Simulation summary

| compound | space group | system | method | result |
|---|---|---|---|---|
| BaGeSiS4 | No. 11 | at a temperature of 300 K | r2SCAN+rVV10 | median speed of the phonons responsible for heat conduction along the easiest heat-flow direction 1.8 km s⁻¹; median τ of heat-carrying phonons along the κ_max direction 9.7 ps |
| MoSeS | P-3m1 | at 300 K | r2SCAN+rVV10 | median vg (heat carriers, lowest-κ direction) 1.4 km s⁻¹; median τ of heat-carrying phonons along the direction of lowest κ 72 ps |
| MgMnMo2N4 | P2/c | at 600 K | r²SCAN | median vg (heat carriers, lowest-κ direction) 3.4 km s⁻¹; median τ of heat-carrying phonons along the direction of lowest κ 3.2 ps |
| Mn5O9F | No. 1 | at a temperature of 300 K | r2SCAN+U+rVV10 | median vg (heat carriers, lowest-κ direction) 1.6 km s⁻¹; median τ of heat-carrying phonons along the direction of lowest κ 32 ps |
| SnB2O3F2 | P31m | at 600 K | r2SCAN+rVV10 | median speed of the phonons responsible for heat conduction along the easiest heat-flow direction 2.4 km s⁻¹; median τ of heat-carrying phonons along the κ_max direction 3.0 ps |
| NiPt2O6 | No. 162 | at a temperature of 300 K | r2SCAN+U | median vg (heat carriers, lowest-κ direction) 1.5 km s⁻¹; median τ of heat-carrying phonons along the direction of lowest κ 22 ps |
| BaRhRuO6 | No. 149 | at a temperature of 600 K | r²SCAN | median vg (heat carriers, lowest-κ direction) 1.7 km s⁻¹; median τ of heat-carrying phonons along the direction of lowest κ 4.9 ps |
| La5O2NS4 | No. 12 | at a temperature of 300 K | r²SCAN | median speed of the phonons responsible for heat conduction along the easiest heat-flow direction 1.8 km s⁻¹; median τ of heat-carrying phonons along the κ_max direction 10 ps |